First-principles data

At the r2SCAN+D3(BJ) level, C6H12N2S4 in P-1, No. 2 (at 4 gigapascals) shows a reciprocal of the direction-averaged inverse hole effective mass of 1.349 mₑ.
According to DFT (LDA), Sc6Ru4CuAu in I4/mmm (+3% shear strain between [100] and [001]) has a near-Fermi-level density of states (DOS, window half-width ≈ 0.4 eV) of 0.511 states/eV per atom.
At the DFT-PBEsol level, CuAgS3 in C2, No. 5 shows a near-Fermi-level density of states (DOS, window half-width ≈ 0.2 eV) of 0.593 states/eV per atom.
According to DFT-PBEsol, HgMnTe2 in P3m1 (remark: not the ground state; without LO-TO splitting) has a maximum zone-center phonon frequency (no LO-TO splitting) of 186 1/cm.
According to RPA@r2SCAN, Ti4RuAlC2 in P-6m2 has a ΔHf of -0.6 eV per atom.
At the DFT (r2SCAN) level, Sc2In3B2N7 in I4mm, No. 107 shows a volumetric mass density of 5.807 g/cc, an average distance from each atom to its closest neighbor of 1.863 Å, a cell length a of 3.237 Å, a c lattice constant of 30.23 Å and an average of the 6 shortest interatomic distances from the B site of 2.149 Å.
According to BEEF-vdW, Cu2CdGeSe4 in Aem2, No. 39 (remark: doubtful: it includes the strain energy of another functional's geometry) has an energy relative to the I-42m ordering of 15.26 meV per atom.
According to revTPSS, LaScWO6 in P312, No. 149 has a calculated band gap of 3.5 eV.
At the OFR2 level, Mg4ZrTaFe2Rh8 in I4/mmm, No. 139 (remark: doubtful: it includes the strain energy of another functional's geometry) shows a ΔHf of -0.5 eV per atom.
At the DFT (r2SCAN) level, LiGe2P3 in Cc, No. 9 shows an average of the 4 shortest interatomic distances from the Li site of 2.403 Å.
At the DFT-PBEsol level, Na2HI in P4/mmm, No. 123 shows a lowest optical phonon frequency at Γ (imaginary shown as negative) of -188.0 1/cm, a direction-averaged optical dielectric constant of 3.387, a strong-absorption onset (α = 10 μm⁻¹) of 3.397 eV, a 589 nm reflectivity of 11.68 %, a refractive index n (λ = 589 nm) of 2.038 and an extinction coefficient at 589 nm of 0.000.
According to DFT-PBEsol, CrGa2 in P6/mmm, No. 191 has a near-Fermi-level density of states (DOS, window half-width ≈ 0.2 eV) of 0.576 states/eV per atom, an average Fermi velocity of 3.823 10⁵ m/s, a spin polarisation near the Fermi level of 34.58 %, a C11 of 111.6 GPa, a C12 of 119.6 GPa and a C13 of 45.23 GPa.
According to MACE-MPA-0 (machine-learned potential), RuCu3Al8 in C222, No. 21 has a cell volume per atom of 15 Å³/atom.
At the hybrid DFT (HSE06) level, SrCdSCl2 in P2/m, No. 10 (remark: doubtful: it includes the strain energy of another functional's geometry) shows a ΔHf of -1.7 eV per atom.
According to CAM-B3LYP, SiIBr2 in C2/m, No. 12 has a calculated band gap of 7.3 eV.
According to hybrid DFT (HSE06), NiPtBi3 in P2_1/m, No. 11 (under uniaxial strain of +0.75% in the [001] direction) has a cell volume per atom of 23 Å³/atom.
At the DFT (r2SCAN) level, Rh2Mg2Sn in P-3m1 shows a near-Fermi-level density of states (DOS, window half-width ≈ 0.2 eV) of 0.421 states/eV per atom, a Voigt–Reuss–Hill shear modulus of 45.59 GPa, an aggregate Young's modulus Y (VRH) of 119.6 GPa, a C11 of 189.7 GPa, a C12 of 95.69 GPa and a C13 of 57.92 GPa.
According to DFT (r2SCAN), CdHgZn6Te8 in Cm, No. 8 has a calculated minimum direct energy gap of 1.097 eV.
According to DFT (r2SCAN), Sc2HfZr3Zn6 in I4mm, No. 107 ((001) biaxial strain, ε = -2%) has a cell length a of 4.574 Å, a c lattice constant of 20.70 Å, a volumetric mass density of 7.163 g/cc, an average distance from each atom to its closest neighbor of 2.845 Å, a distance from zirconium to the closest atom in its first coordination shell of 2.858 Å and a longest Zr–X distance (X = first-shell neighbor) of 2.906 Å.
At the HSE06+D3(BJ) level, Ta2Sn2S7Se in P3m1, No. 156 (at 0.5 gigapascals) shows a near-Fermi-level density of states (DOS, window half-width ≈ 0.4 eV) of 0.233 states/eV per atom.
According to MS1, A15 W (uniaxially strained by -1.5% along [110], zero transverse strain) (remark: doubtful) has a near-Fermi-level density of states (DOS, window half-width ≈ 0.2 eV) of 0.348 states/eV per atom.
According to DFT-PBEsol, BaCa2CuSnSiO8 in P3, No. 143 has a ΔHf of -2.3 eV per atom.
According to PET-OMat-S (machine-learned potential), YPdP in P-6m2, No. 187 has a bulk modulus B of 115 GPa.
According to DFT (r2SCAN), InAl2Ga2Sb3As2 in Cm, No. 8 has a cell volume per atom of 28 Å³/atom.